Calculated properties

KZn(HPO4)(H2PO4)·H2O [P-1] was studied in r²SCAN+rVV10, where its bulk modulus B_0 equals 33 GPa. Within DFT (r2SCAN), ordered Cd0.2Zn0.8O [Cmc2_1] is found to have a bulk modulus B_0 of 139 GPa. Cd(C5H3O2N2)(N3) [P21/c] was studied in DFT (r2SCAN), where its bulk modulus B_0 equals 13 GPa. calcium ferrite-type MgAl2O4 [Pnma] was studied in DFT (r2SCAN), where its bulk modulus B_0 equals 216 GPa. In the lab, MgAl2O4 (Pnma) shows a bulk modulus of 213 GPa (calcium ferrite type, pressure derivative fixed to 4). the cesium sodium sulfide CsNaS [P4/nmm] was studied in DFT (r2SCAN), where its bulk modulus B_0 equals 23 GPa. the scandium titanium rhodium boride Sc8Ti9RhB36 [R-3m] was studied in DFT (r2SCAN), where its bulk modulus B_0 equals 228 GPa. the titanium tantalum oxide TiTaO4 [I4_1md] was studied in DFT (r2SCAN), where its bulk modulus B_0 equals 226 GPa. Within r²SCAN+rVV10, Cu2CdGeTe4 [Pmn2_1] is found to have a bulk modulus B_0 of 54 GPa. Within r²SCAN+rVV10, K3(SH)S [P21/c] is found to have a bulk modulus B_0 of 15 GPa. the lanthanum vanadium oxide La3VO6 [Cmc2_1] was studied in r²SCAN+U, where its bulk modulus B_0 equals 120 GPa. the thallium strontium oxide Tl2SrO4 [Pnma] was studied in DFT (r2SCAN), where its bulk modulus B_0 equals 117 GPa. Within DFT (r2SCAN), the rhodium germanide Rh5Ge3 [Pbam] is found to have a bulk modulus B_0 of 183 GPa. Within DFT (r2SCAN), the Ca-Cd-Zn compound CaCd2Zn [Cmcm] is found to have a bulk modulus B_0 of 50 GPa. Sc2NiSi [P21/m] was studied in r²SCAN+rVV10, where its bulk modulus B_0 equals 103 GPa. ordered In0.5Al0.5N [Pmc2_1] was studied in DFT (r2SCAN), where its bulk modulus B_0 equals 172 GPa. the silver magnesium aluminum selenide AgMg2AlSe4 [Pmn2_1] was studied in r²SCAN+rVV10, where its bulk modulus B_0 equals 55 GPa. Within DFT (r2SCAN), B32 LiIn is found to have a bulk modulus B_0 of 39 GPa. Measurements on LiIn (Fd-3m) find a bulk modulus of 47 GPa. CsVOF3 [Pbam] was studied in r²SCAN+rVV10, where its bulk modulus B_0 equals 39 GPa. Within r²SCAN+rVV10, the lithium boride LiB [R-3m] is found to have a bulk modulus B_0 of 39 GPa. In the lab, LiB (P63/mmc) shows a bulk modulus of 48 GPa. Within DFT (r2SCAN), the cadmium beryllium tantalum oxide Cd15Be8TaO24 [P1] is found to have a bulk modulus B_0 of 109 GPa. Within DFT (r2SCAN), the thallium bismuth scandium oxide TlBi16Sc15O48 [R3] is found to have a bulk modulus B_0 of 83 GPa. Bi2SbTe3 [P-3m1] was studied in DFT (r2SCAN), where its bulk modulus B_0 equals 23 GPa. kingstonite (Rh3S4) was studied in DFT (r2SCAN), where its bulk modulus B_0 equals 159 GPa. BeB2C2 [Pmmn] was studied in DFT (r2SCAN), where its bulk modulus B_0 equals 202 GPa.